Relaxed structures from a DFT study of Ca on Ga's site next to In on Ga's site in GaN (P63mc)

They can include metastable forms, forms that only their symmetry keeps from distorting, and reference structures, such as a clean host or a free molecule. Many lattices were held, and may come from another functional. Learned potentials proposed many of the starting structures, and made any amorphous part.

A supercell with the defect (1 Ca, 76 Ga, 1 In and 78 N atoms, charge +1, net moment 2 μB), relaxed in HSE06:
156
Lattice="11.1438 -2.7574 5.1846 -1.592 -8.2721 10.3692 6.3679 -5.5148 -10.3692" pbc="T T T"
N 7.961 -6.587 -8.47
Ga 6.358 -7.386 -7.78
N 9.536 -7.361 -5.828
N 12.683 -7.367 -5.837
N 6.365 -7.347 -5.829
N 4.76 -4.602 -5.803
Ga 6.388 -9.182 -5.211
Ga 4.775 -6.434 -5.181
Ga 7.954 -6.446 -5.157
Ga 11.102 -6.43 -5.182
N 6.396 -9.176 -3.259
N 9.561 -9.191 -3.234
N 12.734 -9.192 -3.233
N 15.915 -9.192 -3.225
N 4.779 -6.44 -3.226
N 7.961 -6.443 -3.21
N 11.127 -6.434 -3.232
N 3.184 -3.688 -3.229
N 6.356 -3.674 -3.212
Ga 4.785 -10.044 -2.715
Ga 7.974 -10.108 -2.605
Ga 11.146 -10.116 -2.594
Ga 14.318 -10.112 -2.588
Ga 9.548 -7.359 -2.584
Ga 12.702 -7.361 -2.58
Ga 6.373 -7.345 -2.593
Ga 15.873 -7.339 -2.569
Ga 4.775 -4.6 -2.588
Ga 7.956 -4.595 -2.605
N 4.777 -9.722 -0.753
N 6.571 -12.982 -0.679
N 7.972 -10.107 -0.652
N 3.228 -1.893 -0.655
N 11.154 -10.112 -0.64
N 14.328 -10.105 -0.641
N 9.557 -7.355 -0.634
N 12.73 -7.355 -0.635
N 3.169 -7.307 -0.645
N 6.381 -7.326 -0.639
N 4.789 -4.611 -0.637
N 7.962 -4.595 -0.647
N 11.152 -4.604 -0.64
Ca 4.708 -11.915 -0.228
Ga 8.046 -11.961 -0.028
Ga 11.177 -11.946 0.002
Ga 14.327 -11.939 -0.025
Ga 9.574 -9.19 0.003
Ga 12.738 -9.188 0.001
Ga 6.466 -9.125 0.042
Ga 4.782 -6.428 0.009
Ga 7.983 -6.417 0.002
Ga 11.147 -6.437 0.005
Ga 14.32 -6.438 0.009
Ga 3.202 -3.702 0.001
Ga 6.373 -3.68 -0.008
Ga 9.557 -3.694 -0.03
Ga 1.643 -0.983 -0.031
N 9.543 -14.705 1.948
N 8.096 -11.877 1.905
N 14.317 -11.929 1.93
N 9.547 -3.707 1.925
N 4.618 -11.861 1.988
N 11.18 -11.943 1.958
N 3.155 -9.157 1.967
N 6.374 -9.2 1.968
N 9.572 -9.17 1.954
N 12.736 -9.184 1.953
N 1.581 -6.431 1.959
N 4.782 -6.447 1.957
N 7.96 -6.443 1.954
N 11.146 -6.432 1.955
N 3.2 -3.712 1.951
N 6.371 -3.681 1.951
In 6.353 -12.859 2.565
Ga 9.592 -12.864 2.59
Ga 12.748 -12.864 2.584
Ga 4.743 -10.084 2.62
Ga 7.995 -10.09 2.602
Ga 11.15 -10.105 2.592
Ga 14.323 -10.091 2.583
Ga 6.37 -7.357 2.604
Ga 3.175 -7.329 2.606
Ga 9.56 -7.346 2.596
Ga 12.735 -7.349 2.593
Ga 1.593 -4.596 2.587
Ga 4.785 -4.611 2.592
Ga 7.951 -4.611 2.582
Ga 11.147 -4.601 2.579
Ga 3.194 -1.879 2.585
Ga 6.347 -1.844 2.575
N 13.983 -15.817 4.426
N 9.552 -12.867 4.55
N 12.744 -12.872 4.55
N 11.142 -10.109 4.549
N 3.184 -7.35 4.549
N 9.551 -7.357 4.55
N 12.733 -7.345 4.547
N 1.599 -4.596 4.537
N 4.773 -4.605 4.543
N 7.929 -4.629 4.539
N 11.138 -4.599 4.533
N 1.595 -10.114 4.551
N 4.773 -10.098 4.57
N 7.963 -10.112 4.554
N 6.365 -7.365 4.552
N 6.37 -12.867 4.689
Ga 12.604 -14.68 5.228
Ga 4.756 -11.941 5.206
Ga 7.969 -11.939 5.222
Ga 11.127 -11.937 5.192
Ga 14.243 -11.854 5.231
Ga 3.181 -9.186 5.194
Ga 6.368 -9.201 5.199
Ga 9.549 -9.193 5.194
Ga 12.711 -9.166 5.194
Ga 7.953 -6.467 5.195
Ga 1.6 -6.428 5.18
Ga 4.777 -6.439 5.185
Ga 11.143 -6.442 5.188
Ga 9.527 -3.792 5.218
Ga 3.187 -3.682 5.182
Ga 6.349 -3.689 5.187
N 12.684 -14.7 7.148
N 11.139 -11.944 7.143
N 3.184 -9.19 7.14
N 9.548 -9.198 7.149
N 11.128 -6.46 7.141
N 1.615 -6.425 7.124
N 4.788 -6.433 7.131
N 7.965 -6.437 7.145
N 7.968 -11.942 7.17
N 6.373 -9.196 7.152
Ga 9.553 -12.873 7.782
Ga 12.723 -12.862 7.793
Ga 1.606 -10.127 7.772
Ga 4.773 -10.112 7.779
Ga 7.963 -10.109 7.796
Ga 11.138 -10.109 7.788
Ga 0.081 -7.397 7.78
Ga 3.206 -7.356 7.771
Ga 6.369 -7.355 7.771
Ga 9.547 -7.369 7.787
N 4.784 -10.118 9.73
N 3.258 -7.363 9.715
N 6.387 -7.352 9.72
N 7.971 -10.107 9.762
N 11.144 -10.11 9.751
N 9.56 -7.36 9.755
Ga 6.358 -9.183 10.343
Ga 11.148 -11.959 10.366
Ga 3.192 -9.196 10.357
Ga 9.564 -9.195 10.39
N 11.149 -11.97 12.31
N 6.341 -9.18 12.299
N 9.553 -9.193 12.425
Ga 7.9 -10.148 12.835
